r²SCAN+rVV10 gives an N atom (in a molecule with no bond to the surface; bonded to H and 2 C; accepting an H bond from O) of intact adsorbed HNMe2 on silanol-terminated SiO₂ (α-cristobalite, (101) face) with 4.9 single ≡Si–OH sites per nm² (coverage 0.61 × 10¹⁴ cm⁻²) a length of the N–H bond of 1.02 Å, a length of the N–C bond of 1.46 Å, a H···A distance as acceptor A in O–H···A of 1.49 Å and a z coordinate relative to the highest non-hydrogen atom of the slab without adsorbate of 1.3 Å. CCSD(T)//ωB97X-D3(BJ) gives the gas-phase dissociative ionization e⁻ + CoCp(CO)2 → Co(CO)2 + Cp⁺ + 2 e⁻ (remark: not checked against measurements; some of this molecule's thresholds have a large triples correction) a thermochemical onset at 0 K of 12.56 eV. RPBE on rescaled r²SCAN geometries gives a suspended (010)-oriented film, 1.17 nm in thickness, of nickel monosilicide (Pnma) (7-atomic-layer film with current flowing along [001] at 300 K) (remark: not checked against measurements) a ballistic Landauer conductance per unit width at μ − E_F = -0.2 eV of 7.21 G₀/nm, a ballistic Landauer conductance per unit width at μ − E_F = -0.1 eV of 6.75 G₀/nm, a ballistic Landauer conductance per unit width at μ − E_F = +0.1 eV of 7.33 G₀/nm and a ballistic Landauer conductance per unit width at μ − E_F = +0.2 eV of 7.06 G₀/nm. r²SCAN predicts that the coincidence interface of Rh(111) with Ta-terminated WC-type TaN(0001) (matched at 16:13 surface cells, rotated by 13.9°, TaN strained by 1.5% and 1.5%) (remark: an idealized interface) has a shortest Rh-N distance across the interface of 3.60 Å and a shortest Rh-Ta distance across the interface of 2.46 Å. HSE06-D3(BJ)//r²SCAN+rVV10 with a ωB97M-V cluster correction predicts that the etch step (*Si)2(*SiF)Si• + F2(g) → (*Si)2(*SiF)SiF + F(g) (the dangling bond taking F from F2) on F-terminated Si(100)-(2×1), one F per dimer atom (lateral cell area of 1.18 nm²) (remark: not checked against measurements; other bonds change too) has an energy change of reaction, separated reactants to products after desorption of -4.23 eV. scalar-relativistic CCSD(T) predicts that a neutral Be atom interacting with a neutral Zr atom in vacuum (ΔE = E_pair − ΣE_atom, lowest electronic state identified) (remark: not checked against measurements) has an interatomic potential at 0.1 Å of 10964.0 eV, an interatomic potential at 0.125 Å of 7564.6 eV, an interatomic potential at 0.15 Å of 5465.0 eV, an interatomic potential at 0.2 Å of 3174.5 eV, an interatomic potential at 0.25 Å of 2057.2 eV and an interatomic potential at 0.3 Å of 1418.9 eV. r²SCAN+rVV10 predicts that a freestanding (100)-oriented tetragonal ZrO₂ (P42/nmc) thin film with a thickness of 8 cation layers (Miller indices referred to a 3.6 × 3.6 × 5.2 Å cell, 1 HF adsorbed per 37 Å² surface cell on each side) (remark: not checked against measurements) has a layer-resolved ECoN averaged over both slab faces, cation layer 1 from the surface of 5.7, a layer-resolved ECoN averaged over both slab faces, cation layer 2 from the surface of 6.9, a layer-resolved ECoN averaged over both slab faces, cation layer 3 from the surface of 6.5 and a layer-resolved ECoN averaged over both slab faces, cation layer 4 from the surface of 6.6. r²SCAN+rVV10 gives the reaction [C4H10O3P]H* + Hf(MeCp)2Me(OMe) → [C4H10O3P]Hf(MeCp)2(OMe)* + CH4 (Hf(MeCp)2Me(OMe) = methoxo(methyl)bis(methylcyclopentadienyl)hafnium) at a full inhibitor layer of butylphosphonic acid (bound by BuPO3H2 → PC4H10O3* + ½ H2; 5.4 per nm²), less one molecule per cell, on pristine W(110) (lateral cell area: 1.48 nm²) (remark: the reference layer relaxed to a lower form) a d_TS(H–C), reacting atoms of 1.38 Å, a d_TS(Hf–O), reacting atoms of 5.10 Å, a d_TS(O–H), reacting atoms of 1.25 Å and a d_TS(Hf–C), reacting atoms of 2.49 Å. r²SCAN+rVV10 gives wurtzite AlN with Sc on 16.7% of the cation sites, with the dopants filling adjacent basal planes in turn (stress-free, Al40Sc8N48 cell) a mean BEC of Al perpendicular to c of 2.56 e, a mean Born effective charge of aluminum parallel to the c axis of 2.76 e, a mean BEC of Sc perpendicular to c of 3.15 e, a mean Born effective charge of scandium parallel to the c axis of 2.79 e, a mean BEC of N perpendicular to c of -2.66 e and a mean Born effective charge of nitrogen parallel to the c axis of -2.77 e. r²SCAN+rVV10 predicts that diethylzinc on clean Mo(110) (molecular adsorption, coverage 0.89 nm⁻²) (remark: at best metastable, as a reacted form is lower in r2SCAN+rVV10) has a shortest bond from adsorbate Zn to surface Mo of 2.58 Å, a shortest bond from adsorbate C to surface Mo of 2.37 Å, a largest Zn-C bond length change upon adsorption of 0.279 Å, a largest C-H bond length change upon adsorption of 0.030 Å and a largest-magnitude change in C-C bond length on adsorption (signed) of -0.011 Å. r²SCAN+rVV10//rev-vdW-DF2 predicts that the breakup of surface-bound CH₃CH₂CH into surface-bound CH₃CH₂C and H fragments on (021)-oriented, Si-terminated C49 TiSi₂ (crystal axes chosen so that a < c < b) (remark: the same calculation in rev-vdW-DF2 missed its lab check) has a transition-state energy relative to the adsorbed reactant of 0.73 eV. DD-PBE0 on HSE06 geometries predicts that antisite Zn on the Ga sublattice next to a Si dopant on a Ga site in IGZO (P2/m) (Ga/Zn order: rows, net charge: +1, spin: 1/2, symmetry: ~C1) has a total spin-up minus spin-down population of the Ga atoms of -0.01 electrons, a total spin-up minus spin-down population of the In atoms of 0.00 electrons, a total spin-up minus spin-down population of the O atoms of 1.00 electrons, a total spin-up minus spin-down population of the Si atoms of 0.00 electrons and a total spin-up minus spin-down population of the Zn atoms of 0.01 electrons. PBEsol on r²SCAN+rVV10 geometries predicts that a free-standing (101) film of 6 cation layers cut from rutile (P42/mnm) SnO2 (with 1 × (O added as a peroxide) on each face per 27 Å² cell) (remark: not checked against measurements) has a surface energy σ (mean of both faces, relative to the crystal and free O2 at 0 K) of 1.95 J m-2, an E_rel (refs. bulk P42/mnm rutile and free O₂, 0 K) of 551.1 meV per cation, an oxygen adsorption energy E_ads per adatom in the peroxo configuration, with respect to the clean film and O₂ (exothermic if negative) of 0.665 eV and an absolute vacuum-level difference between the two surfaces of 0.00 eV. PBEsol on r²SCAN geometries gives Cu-site Y at the energy barrier top for 1/6[112̄] shear on (111) in copper (Fm3̄m) (remark: not checked against measurements) a segregation energy at the site closest to the fault plane (negative = bound) of -0.221 eV. r²SCAN predicts that an O atom (bonded to 3 Ga; 1.58 Å from the defect) at interstitial H (charge -1; as a hydroxyl; nearest metals Ga at 2.6 Å, Ga at 2.6 Å, Ga at 2.8 Å, Ga at 2.8 Å and Ga at 2.9 Å) in non-crystalline Ga₂O₃ (remark: not checked against measurements; a learned potential made the glass; metals trap two of the electrons, and in HSE06 such forms are almost never as stable as charge +1; without the cell's charged background, about 0.2 eV higher per unit of positive charge; with the core hole its sign may differ) has an O 1s XPS binding energy shift (initial-state approximation) referenced to the mean of all O sites in the defect-free film of -0.07 eV and an initial-state ΔBE(O 1s) vs. the same atom without the defect of 0.28 eV. transition-state theory on optB88-vdW//r²SCAN+rVV10 gives the reaction [C6H6N]* + HfCp2Me2 → Me* + [C6H6N]Hf(C5H5)2Me (HfCp2Me2 = bis(cyclopentadienyl)dimethylhafnium) at a full inhibitor layer of aniline (bound by aniline + OH* → C6H6N* + H2O; 4.2 per nm²) on a-HfO₂ with an OH site density of 6.7 sites/nm² (1.19 nm² periodic slab, gas held at 10 Pa) (remark: not checked against measurements; one patch of a glass that a learned potential made; with estimated vibrations) a log10(r_net / s⁻¹) per site at 150 °C, competing reactions neglected of -21.3, a log10(r_net / s⁻¹) per site at 250 °C, competing reactions neglected of -17.7 and a log10(r_net / s⁻¹) per site at 350 °C, competing reactions neglected of -15.3.